First-principles data

[r2SCAN meta-GGA] LaCuTeS in P2₁/c: gap slope with pressure = -10.1 meV/GPa, theoretical gap slope with log volume = 0.64 eV, theoretical least direct gap slope with log volume = 0.64 eV, hydrostatic bulk modulus = 64.1 GPa